rev-vdW-DF2 run on AlH2Cp adsorbed on Al-terminated Ni2Al3(10-11) (remark: this method missed its lab check on binding energies; an adsorbate's ring lies on the surface, and has nearly left its metal) finished: harmonic free energy of adsorption at 10 Pa (200 °C) = -0.87 eV, harmonic free energy of adsorption at 10 Pa (300 °C) = -0.54 eV, harmonic free energy of adsorption at 10 Pa (400 °C) = -0.22 eV
rev-vdW-DF2 run on MeCpH adsorbed on Rh(100), MeCpH: 1-methylcyclopentadiene (remark: this method missed its lab check on binding energies) finished: harmonic free energy of adsorption at 10 Pa (200 °C) = -1.28 eV, harmonic free energy of adsorption at 10 Pa (300 °C) = -0.99 eV, harmonic free energy of adsorption at 10 Pa (400 °C) = -0.71 eV
r²SCAN+rVV10//rev-vdW-DF2 run on RuO2 on the mixed aluminum/ruthenium-terminated RuAl (110) surface (remark: the same calculation in rev-vdW-DF2 missed its lab check on binding energies; the slab's lower magnetic state isn't used) finished: harmonic free energy of adsorption at 10 Pa (200 °C) = -4.34 eV, harmonic free energy of adsorption at 10 Pa (300 °C) = -4.05 eV, harmonic free energy of adsorption at 10 Pa (400 °C) = -3.77 eV
optB88-vdW//rev-vdW-DF2 run on Zr(CH3O)(MeCp)2(CH3) adsorbed on Al-terminated D023-ZrAl3(110) (remark: the same calculation in rev-vdW-DF2 missed its lab check on binding energies) finished: harmonic free energy of adsorption at 10 Pa (200 °C) = 0.14 eV, harmonic free energy of adsorption at 10 Pa (300 °C) = 0.47 eV, harmonic free energy of adsorption at 10 Pa (400 °C) = 0.79 eV